formula, symmetry, case, theory, remark, result
low quartz (O₂Si), -, "O-vacancy-assisted migration of O-site N, path: the lowest for long-range travel along one line, charge -1", DFT-r2SCAN, a rival form or path lies close; not checked against measurements, "migration volume (positive if pressure raises the barrier) -7.2 Å3; biaxial strain sensitivity of the activation energy for migration, (001) plane, tension positive 87 meV/%; min. dE_m/dε over orientations (uniaxial stress ∥ [100], tensile ε > 0) -16 meV/%; highest change in migration barrier per unit tensile strain over all orientations, uniaxial stress along [100] 127 meV/%"
face-centered cubic Ir, -, "Ir vacancy migration, path: a nearest-neighbour hop", RPBE, the same calculation in PBEsol missed its lab check, "migration volume (positive if pressure raises the barrier) 3.6 Å3; rate of change of the diffusion barrier with equibiaxial tensile strain in the (111) plane, lowest value over orientations -148 meV/%; dE_m/dε for in-plane biaxial strain, (111) plane (ε > 0 in tension, max. over orientations) -78 meV/%; min. dE_m/dε over orientations (uniaxial stress ∥ [100], tensile ε > 0) -179 meV/%; highest change in migration barrier per unit tensile strain over all orientations, uniaxial stress along [100] 39 meV/%"
HfZrO4, Pc, "Pt migration by the interstitial mechanism, an ordered alloy, path: the lowest for long-range travel along one line, charge +2", DFT-r2SCAN, a rival form or path lies close; not checked against measurements, "migration volume (positive if pressure raises the barrier) 4.5 Å3; biaxial strain sensitivity of the activation energy for migration, (001) plane, tension positive 12 meV/%; slope of the hopping barrier versus tensile strain for uniaxial loading along [100] 50 meV/%"
osbornite (NTi), -, "Ti-vacancy-assisted migration of Ti-site Zn, path: the lowest for long-range travel", RPBE, a rival form or path lies close; not checked against measurements, "migration volume (positive if pressure raises the barrier) 7.4 Å3; rate of change of the diffusion barrier with equibiaxial tensile strain in the (001) plane, lowest value over orientations -210 meV/%; dE_m/dε for in-plane biaxial strain, (001) plane (ε > 0 in tension, max. over orientations) -174 meV/%; min. dE_m/dε over orientations (uniaxial stress ∥ [100], tensile ε > 0) -86 meV/%; highest change in migration barrier per unit tensile strain over all orientations, uniaxial stress along [100] -56 meV/%"
diamond-cubic Ge, -, "Au interstitial migration, path: the lowest for long-range travel, charge +1", DFT-HSE06, an unconfirmed saddle; the same calculation in r2SCAN missed its lab check, "migration volume (positive if pressure raises the barrier) -2.7 Å3; biaxial strain sensitivity of the activation energy for migration, (001) plane, tension positive 16 meV/%; min. dE_m/dε over orientations (uniaxial stress ∥ [110], tensile ε > 0) 8 meV/%; highest change in migration barrier per unit tensile strain over all orientations, uniaxial stress along [110] 8 meV/%"
rutile SnO2, P42/mnm, "In migration by the interstitial mechanism, path: the lowest for long-range travel along one line, charge +3", DFT-r2SCAN, a rival form or path lies close; not checked against measurements, "migration volume (positive if pressure raises the barrier) 0.3 Å3; biaxial strain sensitivity of the activation energy for migration, (001) plane, tension positive -19 meV/%; slope of the hopping barrier versus tensile strain for uniaxial loading along [100] -4 meV/%"
4H-CSi, -, "W interstitial migration, path: the lowest for long-range travel within one plane, charge 0", DFT-HSE06, a rival form or path lies close; not checked against measurements, "migration volume (positive if pressure raises the barrier) 6.4 Å3; biaxial strain sensitivity of the activation energy for migration, (001) plane, tension positive 53 meV/%; min. dE_m/dε over orientations (uniaxial stress ∥ [100], tensile ε > 0) -62 meV/%; highest change in migration barrier per unit tensile strain over all orientations, uniaxial stress along [100] 103 meV/%"
diamond cubic Si, Fd3̄m, "Ni interstitial migration, path: the lowest for long-range travel, charge 0", DFT-HSE06, a rival form or path lies close; the same calculation in r2SCAN missed its lab check, "migration volume (positive if pressure raises the barrier) -3.9 Å3; rate of change of the diffusion barrier with equibiaxial tensile strain in the (001) plane, lowest value over orientations 29 meV/%; dE_m/dε for in-plane biaxial strain, (001) plane (ε > 0 in tension, max. over orientations) 34 meV/%; min. dE_m/dε over orientations (uniaxial stress ∥ [110], tensile ε > 0) 10 meV/%; highest change in migration barrier per unit tensile strain over all orientations, uniaxial stress along [110] 22 meV/%"
zinc-blende InP, F4̄3m, "Cu interstitial migration, path: the lowest for long-range travel, charge +1", DD-r²SCAN, the same calculation in r2SCAN missed its lab check, "migration volume (positive if pressure raises the barrier) -1.2 Å3; biaxial strain sensitivity of the activation energy for migration, (001) plane, tension positive 5 meV/%; min. dE_m/dε over orientations (uniaxial stress ∥ [110], tensile ε > 0) -12 meV/%; highest change in migration barrier per unit tensile strain over all orientations, uniaxial stress along [110] 16 meV/%"
bixbyite In2O3, Ia-3, "Co migration by the interstitial mechanism, path: the lowest for long-range travel, charge +2", DFT-PBEsol, a rival form or path lies close; not checked against measurements, migration volume (positive if pressure raises the barrier) 5.4 Å3
B31 NiSi, -, "C interstitial migration, path: the lowest for long-range travel along one line", DFT-PBEsol, a rival form or path lies close; not checked against measurements, "migration volume (positive if pressure raises the barrier) 1.6 Å3; biaxial strain sensitivity of the activation energy for migration, (001) plane, tension positive -78 meV/%; slope of the hopping barrier versus tensile strain for uniaxial loading along [100] -92 meV/%"
Nb, Im3̄m, "F interstitial migration, path: the lowest for long-range travel", DFT-PBEsol, an unconfirmed saddle; this method missed its lab check, migration volume (positive if pressure raises the barrier) 1.7 Å3
baddeleyite (O₂Zr), -, "Sn interstitial migration, path: the lowest for long-range travel along one line, charge 0", DFT-HSE06, a rival form or path lies close; not checked against measurements, "migration volume (positive if pressure raises the barrier) 9.5 Å3; biaxial strain sensitivity of the activation energy for migration, (001) plane, tension positive -100 meV/%; slope of the hopping barrier versus tensile strain for uniaxial loading along [100] -63 meV/%"
tetragonal GeO₂, -, "O-vacancy-assisted migration of O-site N, path: the lowest for long-range travel, charge +1", DFT-r2SCAN, a rival form or path lies close; not checked against measurements, "migration volume (positive if pressure raises the barrier) 0.2 Å3; biaxial strain sensitivity of the activation energy for migration, (001) plane, tension positive 41 meV/%; min. dE_m/dε over orientations (uniaxial stress ∥ [100], tensile ε > 0) -43 meV/%; highest change in migration barrier per unit tensile strain over all orientations, uniaxial stress along [100] 64 meV/%"
alpha-Al2O3, R-3c, "Ge migration by the vacancy mechanism, path: the lowest for long-range travel within one plane, on Al's site, paired with a vacancy of Al, charge -2", DFT-HSE06, a rival form or path lies close; not checked against measurements, "migration volume (positive if pressure raises the barrier) 1.9 Å3; biaxial strain sensitivity of the activation energy for migration, (001) plane, tension positive 77 meV/%; min. dE_m/dε over orientations (uniaxial stress ∥ [100], tensile ε > 0) -20 meV/%; highest change in migration barrier per unit tensile strain over all orientations, uniaxial stress along [100] 71 meV/%"
fcc Rh, -, "Rh-vacancy-assisted migration of Rh-site Ni, path: the lowest for long-range travel", RPBE, the same calculation in PBEsol missed its lab check, "migration volume (positive if pressure raises the barrier) 2.4 Å3; rate of change of the diffusion barrier with equibiaxial tensile strain in the (111) plane, lowest value over orientations -63 meV/%; dE_m/dε for in-plane biaxial strain, (111) plane (ε > 0 in tension, max. over orientations) -46 meV/%; min. dE_m/dε over orientations (uniaxial stress ∥ [100], tensile ε > 0) -98 meV/%; highest change in migration barrier per unit tensile strain over all orientations, uniaxial stress along [100] 28 meV/%"
ferroelectric orthorhombic HfO₂, -, "Ca interstitial migration, path: the lowest for long-range travel along one line, charge +2", DFT-PBEsol, depends on the cell's size; a rival form or path lies close; not checked against measurements, "migration volume (positive if pressure raises the barrier) 4.2 Å3; biaxial strain sensitivity of the activation energy for migration, (001) plane, tension positive -185 meV/%; slope of the hopping barrier versus tensile strain for uniaxial loading along [100] -158 meV/%"
Cu2O, Pn-3m, "Sn migration by the interstitial mechanism, path: the lowest for long-range travel, charge +2", DFT-PBEsol, a rival form or path lies close; not checked against measurements, "migration volume (positive if pressure raises the barrier) -9.2 Å3; rate of change of the diffusion barrier with equibiaxial tensile strain in the (001) plane, lowest value over orientations -56 meV/%; dE_m/dε for in-plane biaxial strain, (001) plane (ε > 0 in tension, max. over orientations) 64 meV/%; min. dE_m/dε over orientations (uniaxial stress ∥ [110], tensile ε > 0) -68 meV/%; highest change in migration barrier per unit tensile strain over all orientations, uniaxial stress along [110] 51 meV/%"
rock-salt MgO, -, "Mg-vacancy-assisted migration of Mg-site In, path: the lowest for long-range travel, charge -1", DFT-PBEsol, a rival form or path lies close; not checked against measurements, "migration volume (positive if pressure raises the barrier) 2.8 Å3; rate of change of the diffusion barrier with equibiaxial tensile strain in the (001) plane, lowest value over orientations -108 meV/%; dE_m/dε for in-plane biaxial strain, (001) plane (ε > 0 in tension, max. over orientations) -3 meV/%; min. dE_m/dε over orientations (uniaxial stress ∥ [110], tensile ε > 0) -154 meV/%; highest change in migration barrier per unit tensile strain over all orientations, uniaxial stress along [110] 53 meV/%"
wurtzite AlN, P6₃mc, "Al-vacancy-assisted migration of Al-site Ga, path: the lowest for long-range travel within one plane, charge -3", DFT-PBEsol, a rival form or path lies close; not checked against measurements, "migration volume (positive if pressure raises the barrier) -2.9 Å3; biaxial strain sensitivity of the activation energy for migration, (001) plane, tension positive 119 meV/%; min. dE_m/dε over orientations (uniaxial stress ∥ [100], tensile ε > 0) -11 meV/%; highest change in migration barrier per unit tensile strain over all orientations, uniaxial stress along [100] 143 meV/%"
hexagonal La2O3, P-3m1, "Hf migration by the vacancy mechanism, path: the lowest for long-range travel within one plane, on La's site, paired with a vacancy of La, charge -2", DFT-PBEsol, a rival form or path lies close; not checked against measurements, "migration volume (positive if pressure raises the barrier) 15.5 Å3; biaxial strain sensitivity of the activation energy for migration, (001) plane, tension positive -170 meV/%; min. dE_m/dε over orientations (uniaxial stress ∥ [100], tensile ε > 0) -130 meV/%; highest change in migration barrier per unit tensile strain over all orientations, uniaxial stress along [100] 135 meV/%"
Al, Fm-3m, "Al migration by the vacancy mechanism, path: a nearest-neighbour hop", DFT-r2SCAN, the same calculation in PBEsol missed its lab check, "migration volume (positive if pressure raises the barrier) 3.7 Å3; rate of change of the diffusion barrier with equibiaxial tensile strain in the (111) plane, lowest value over orientations -27 meV/%; dE_m/dε for in-plane biaxial strain, (111) plane (ε > 0 in tension, max. over orientations) -24 meV/%; min. dE_m/dε over orientations (uniaxial stress ∥ [100], tensile ε > 0) -53 meV/%; highest change in migration barrier per unit tensile strain over all orientations, uniaxial stress along [100] 16 meV/%"
rhombohedral LaAlO3, R-3c, "Cl migration by the interstitial mechanism, path: the lowest for long-range travel, charge +1", DFT-r2SCAN, "rough, as the host's stress is far from linear; a rival form or path lies close; depends on the cell's size; not checked against measurements", "migration volume (positive if pressure raises the barrier) -0.3 Å3; biaxial strain sensitivity of the activation energy for migration, (001) plane, tension positive 160 meV/%; min. dE_m/dε over orientations (uniaxial stress ∥ [100], tensile ε > 0) -17 meV/%; highest change in migration barrier per unit tensile strain over all orientations, uniaxial stress along [100] 79 meV/%"
wurtzite GaN, -, "Cl interstitial migration, path: the lowest for long-range travel within one plane, charge -1", DFT-HSE06, a rival form or path lies close; not checked against measurements, "migration volume (positive if pressure raises the barrier) 4.9 Å3; biaxial strain sensitivity of the activation energy for migration, (001) plane, tension positive -156 meV/%; min. dE_m/dε over orientations (uniaxial stress ∥ [100], tensile ε > 0) -64 meV/%; highest change in migration barrier per unit tensile strain over all orientations, uniaxial stress along [100] -31 meV/%"
C, Fd3̄m, "Si interstitial migration, path: the lowest for long-range travel, charge 0", DFT-PBEsol, a change of spin could lower the barrier; the same calculation in r2SCAN missed its lab check, "migration volume (positive if pressure raises the barrier) -1.4 Å3; rate of change of the diffusion barrier with equibiaxial tensile strain in the (001) plane, lowest value over orientations 32 meV/%; dE_m/dε for in-plane biaxial strain, (001) plane (ε > 0 in tension, max. over orientations) 122 meV/%; min. dE_m/dε over orientations (uniaxial stress ∥ [110], tensile ε > 0) -244 meV/%; highest change in migration barrier per unit tensile strain over all orientations, uniaxial stress along [110] 299 meV/%"
rock-salt NZr, -, "N-vacancy-assisted migration of N-site C, path: the lowest for long-range travel", RPBE, a rival form or path lies close; not checked against measurements, "migration volume (positive if pressure raises the barrier) 5.2 Å3; rate of change of the diffusion barrier with equibiaxial tensile strain in the (001) plane, lowest value over orientations -367 meV/%; dE_m/dε for in-plane biaxial strain, (001) plane (ε > 0 in tension, max. over orientations) 1 meV/%; min. dE_m/dε over orientations (uniaxial stress ∥ [100], tensile ε > 0) -151 meV/%; highest change in migration barrier per unit tensile strain over all orientations, uniaxial stress along [100] 152 meV/%"
hcp Co, -, "Co-vacancy-assisted migration of Co-site Sn, path: the lowest for long-range travel", RPBE, a rival form or path lies close; this method missed its lab check, "migration volume (positive if pressure raises the barrier) 2.2 Å3; biaxial strain sensitivity of the activation energy for migration, (001) plane, tension positive -69 meV/%; min. dE_m/dε over orientations (uniaxial stress ∥ [100], tensile ε > 0) -51 meV/%; highest change in migration barrier per unit tensile strain over all orientations, uniaxial stress along [100] 38 meV/%"
monoclinic Ga₂O₃, -, "Ga-vacancy-assisted migration of Ga-site Al, path: the lowest for long-range travel along one line, charge -3", DFT-r2SCAN, depends on the cell's size; a rival form or path lies close; not checked against measurements, "migration volume (positive if pressure raises the barrier) 5.8 Å3; biaxial strain sensitivity of the activation energy for migration, (001) plane, tension positive -57 meV/%; slope of the hopping barrier versus tensile strain for uniaxial loading along [100] 93 meV/%"
W, Im3̄m, "W-vacancy-assisted migration of W-site Mg, path: the lowest for long-range travel", DFT-r2SCAN, the same calculation in PBEsol missed its lab check, "migration volume (positive if pressure raises the barrier) 0.9 Å3; rate of change of the diffusion barrier with equibiaxial tensile strain in the (110) plane, lowest value over orientations -92 meV/%; dE_m/dε for in-plane biaxial strain, (110) plane (ε > 0 in tension, max. over orientations) 53 meV/%; min. dE_m/dε over orientations (uniaxial stress ∥ [100], tensile ε > 0) -10 meV/%; highest change in migration barrier per unit tensile strain over all orientations, uniaxial stress along [100] -5 meV/%"
zinc-blende GaP, -, "Si interstitial migration, path: the lowest for long-range travel, charge +2", DFT-HSE06, a rival form or path lies close; not checked against measurements, "migration volume (positive if pressure raises the barrier) -1.7 Å3; rate of change of the diffusion barrier with equibiaxial tensile strain in the (001) plane, lowest value over orientations -7 meV/%; dE_m/dε for in-plane biaxial strain, (001) plane (ε > 0 in tension, max. over orientations) 47 meV/%; min. dE_m/dε over orientations (uniaxial stress ∥ [110], tensile ε > 0) -88 meV/%; highest change in migration barrier per unit tensile strain over all orientations, uniaxial stress along [110] 81 meV/%"
C54 Si₂Ti, Fddd, "Si-vacancy-assisted migration of Si-site As, path: the lowest for long-range travel along one line", RPBE, a rival form or path lies close; not checked against measurements, "migration volume (positive if pressure raises the barrier) 4.0 Å3; biaxial strain sensitivity of the activation energy for migration, (001) plane, tension positive -59 meV/%; slope of the hopping barrier versus tensile strain for uniaxial loading along [100] -24 meV/%"
fcc Au, -, "Au-vacancy-assisted migration of Au-site Al, path: the lowest for long-range travel", DFT-PBEsol, a rival form or path lies close; this method missed its lab check, "migration volume (positive if pressure raises the barrier) 2.9 Å3; rate of change of the diffusion barrier with equibiaxial tensile strain in the (111) plane, lowest value over orientations -35 meV/%; dE_m/dε for in-plane biaxial strain, (111) plane (ε > 0 in tension, max. over orientations) -5 meV/%; min. dE_m/dε over orientations (uniaxial stress ∥ [100], tensile ε > 0) -34 meV/%; highest change in migration barrier per unit tensile strain over all orientations, uniaxial stress along [100] 14 meV/%"